{"formula": "Ta substituting for Rh at the Σ5 (310)[001] symmetric tilt grain boundary in CsCl-type RhAl", "case": "substituting for Rh 1.3 Å from the boundary plane, one solute atom per 0.84 nm²", "xc": "r2SCAN", "remark": "not checked against measurements", "segregation energy from a substitutional site in bulk RhAl (negative if bound) [eV]": -1.46}